Calculated properties

Calculations on Sr₃BiAs (P2₁/c) with r2SCAN+rVV10 shifted to the HSE06 gap yield a calculated onset above band gap of 0.31 eV, an onset of direct absorption at 10 per μm of 1.79 eV, a direct absorption at 589 nm of 27 per μm and an efficiency of an ideal solar cell 0.5 μm thick by direct absorption of 22.6 %.